Compound  Symmetry  System  Functional  Result
Ti5In  Amm2  (010) surface, 7.3 Å film  r2SCAN+D3(BJ)  density of states within about 0.2 eV of the Fermi energy 1.315 states/eV per atom
Ag2SiTe3  Cc, monoclinic  -  DFT-r2SCAN  cell parameter a 7.523 Å; unit cell dimension b 13.53 Å; c lattice constant 7.471 Å; ρ_calc 5.707 g/cm^3; mean nearest-neighbour distance 2.599 Å; lattice parameter β (conventional cell) 106.5 °